| formula | symmetry | case | functional | remark | κ_lat at room temperature with the defects modeled as pure mass disorder [W m⁻¹ K⁻¹] |
|---|---|---|---|---|---|
| 4H-silicon carbide | P6_3mc, no. 186 | P at the C position (PC), polytype 4H, cubic (k) C site, charge state +1, N_def = 1E20 cm^-3, direction-averaged, carrier scattering of phonons omitted | r2SCAN + T-matrix and Boltzmann transport | this method missed its lab check on dopants that give free carriers | 348 |